When rhombohedral K4HgCdAsP (R3m) is calculated with r²SCAN, the formation energy is -0.4 eV/atom.

When CaAl2O4 (monoclinic, P21/c) is measured, the density is 2.95 g/cm³. We ran r²SCAN on orthorhombic CaAl2O4 (Cmcm) and found that its density is 3.95 g/cm³, its energy above competing phases is 91 meV/atom and its cohesive energy is 6.18 eV/atom.

We ran r²SCAN+U on BaCr2RuO6 (C2/m) and found that its volume is 12 Å³/atom.

Experiment gives BeS (F-43m) a band gap of 5.5 eV. When zinc-blende BeS (F-43m) is calculated with HSE06, the theoretical band gap is 4.1 eV.

We ran r²SCAN+rVV10 on PdTiS2 (P-1) and found that its volume is 17 Å³/atom.

When tetragonal FeCo3 (P4/mmm) is calculated with r²SCAN with spin-orbit coupling in second variation, the orbital moment of the most magnetic atom in r2SCAN is 0.047 μB.

When tetragonal WTc2O7 (I-4m2) (j: 0.9, double counting: following, bands: r2scan, kelvin: 600) is calculated with r²SCAN+DMFT at 600 K with J = 0.9 eV, paramagnetic, the paramagnet's gap by DMFT is 0.0 eV, the paramagnet's largest lasting local moment along one axis by DMFT is 0.85 μB and the largest instantaneous local moment along one axis by DMFT is 2.01 μB.

When trigonal In3NbS6 (P3m1) is calculated with r²SCAN+rVV10, the volume is 22 Å³/atom.

We ran r²SCAN+rVV10 on tetragonal PtO(SeO4) (I-4) (remark: the magnetic order is undecided) and found that its magnetic moment is 0.0 μB/atom.

When hexagonal Cr2AuC (P63/mmc) is calculated with r²SCAN, the energy above competing phases is 98 meV/atom and the states at Fermi level is 0.87 per eV per atom.

When orthorhombic Y2Zn2O5 (Pnma) is calculated with r²SCAN, the formation energy is -2.8 eV/atom.

When Fe3Ni2Cu3 (P2/m) is calculated with r²SCAN, the shear modulus is 55 GPa and the Young's modulus is 149 GPa.